First-principles data

Crystal & Case & Method & Remark & Result \\
\hline
the reaction Si3H8* → SiH3SiHSiH3* + H* on Ni/Si-terminated NiSi(111) precovered with 2.6 Si per nm² & 1.16 nm² cell & RPBE//rev-vdW-DF2 & not checked against measurements & energy of reaction with all species adsorbed separately -0.78 eV \\
the reaction MoBr4* + SiH3* → MoBr3* + SiH3Br* on Si-terminated tetragonal MoSi2(112) & - & RPBE//rev-vdW-DF2 & this method puts whole depositions too far uphill & energy of reaction with all species adsorbed separately -0.94 eV \\
surface reaction HCN_ads → CH_ads + N_ads on single-crystal W(110) & - & rev-vdW-DF2 & not checked against measurements & energy of reaction with all species adsorbed separately -0.80 eV \\
amorphous MoO$_{3}$, OH coverage 4.1 nm⁻² (native MoOx model) & reaction Ru(chd)(CO)3 → Ru(chd)(CO)2* + CO (Ru(chd)(CO)3 = tricarbonyl(1,3-cyclohexadiene)ruthenium), 1.46 nm² surface unit cell & optB88-vdW//r2SCAN+rVV10 & not checked against measurements; one patch of a glass that a learned potential made & reaction energy from the separated reactants to the separated products -0.27 eV \\